crystal  symmetry  functional  result
Ca₃(PO₄)₂  Amm2  r2SCAN  hole mass along the b-axis 1.4 m_e; effective mass of holes in the c direction 2.9 m_e; hole effective mass along [100] 39 m_e
BaGa₂(P₂O₇)₂  P1̄  r2SCAN  hole effective mass mh* at 13° to the [11̄1] axis 3.2 m_e; hole effective mass mh* at 17° to the [101̄] axis 4.7 m_e; hole effective mass mh* at 15° to the [110] axis 15 m_e
SrAg₂GeSe₂S₂  C2  r2SCAN  hole effective mass at 12° from the normal to the ab plane 0.31 m_e; effective mass of holes at 12° to the a-axis 0.37 m_e; hole mass along the b-axis 0.84 m_e
C₁₂H₁₂ClFN₂O₃  P1̄  r2SCAN+rVV10  hole effective mass at 2° from the a* axis 1.3 m_e; hole mass along the b-axis 11 m_e
RbSrTaO4  P21/m  r2SCAN  hole mass along the b-axis 1.9 m_e
K3LaNp2Te6  C2/m  r2SCAN+rVV10  effective mass of holes at 13° to the a-axis 0.43 m_e; hole effective mass at 13° from the normal to the ab plane 1.8 m_e; hole mass along the b-axis 1.9 m_e
CoCrO4  Pnma  r2SCAN+U  hole mass along the b-axis 1.6 m_e; effective mass of holes in the c direction 3.9 m_e
Gd₃Si₂S₈Br  C2/c  r2SCAN  effective mass of holes at 3° to the a-axis 0.97 m_e; hole mass along the b-axis 3.6 m_e; hole effective mass at 3° from the normal to the ab plane 20 m_e
BaRuF₆  R3̄m  r2SCAN  ab-plane hole mass 42 m_e; effective mass of holes in the c direction 31 m_e
Tl₂TiGe₃O₉  P6₃/m  r2SCAN  ab-plane hole mass 0.94 m_e; effective mass of holes in the c direction 3.1 m_e
Rb₂ZnCo₃F₁₂  P1̄  r2SCAN+U  effective mass of holes at 19° to the a-axis 10 m_e; hole effective mass mh* at 13° to the [101] axis 20 m_e
PrPdI  P3̄m1  r2SCAN+rVV10  ab-plane hole mass 1.6 m_e; effective mass of holes in the c direction 0.79 m_e
TlCuNpSe3  Cmcm  r2SCAN+rVV10  hole mass along the b-axis 0.78 m_e; hole effective mass along [100] 0.99 m_e; effective mass of holes in the c direction 2.5 m_e
CaMn(SO₄)₂  P3̄m1  r2SCAN+U  ab-plane hole mass 4.4 m_e; effective mass of holes in the c direction 27 m_e
Na2MgPuS4  P2/m  r2SCAN  effective mass of holes at 10° to the a-axis 1.7 m_e; hole effective mass at 10° from the normal to the ab plane 7.4 m_e; hole mass along the b-axis 17 m_e
Ra₃Mn₂RuO₉  R3m  r2SCAN+U  ab-plane hole mass 6.8 m_e; effective mass of holes in the c direction 11 m_e
SrTc2O8  R-3  r2SCAN  ab-plane hole mass 7.6 m_e; effective mass of holes in the c direction 14 m_e
KLuZnS3  Cmcm  r2SCAN  hole effective mass along [100] 0.33 m_e; effective mass of holes in the c direction 2.5 m_e; hole mass along the b-axis 4.9 m_e
LiHoP4O12  C2/c  r2SCAN  effective mass of holes in the c direction 13 m_e; hole effective mass along a* 21 m_e; hole mass along the b-axis 26 m_e
Cs₂NaInI₄  P2/m  r2SCAN+rVV10  effective mass of holes at 4° to the a-axis 0.94 m_e; hole mass along the b-axis 2.2 m_e; hole effective mass at 4° from the normal to the ab plane 3.0 m_e
ZnFeSnO₄  Imma  r2SCAN+U  effective mass of holes in the c direction 4.7 m_e; hole mass along the b-axis 16 m_e
Rb₂Pt(CN)₄  Imma  r2SCAN  hole effective mass along [100] 0.39 m_e
Na₂[B(OH)₄]Cl  P4/nmm  r2SCAN  ab-plane hole mass 3.5 m_e; effective mass of holes in the c direction 39 m_e
CsAg₂YCl₆  R3  r2SCAN+rVV10  ab-plane hole mass 2.5 m_e; effective mass of holes in the c direction 1.2 m_e